DFT results

When substitutional Sn on an Zn site near the amorphous Al₂O₃/amorphous InGaZn₄O₇ interface (z = 7.0 Å into a-InGaZn₄O₇ (z = 0 at interface 2), bonding neighbors: 4 O) is calculated with DFT-HSE06 (remark: one site in one model; shallow levels aren't counted), the equilibrium charge state over the entire bandgap of amorphous InGaZn₄O₇ is 2 e.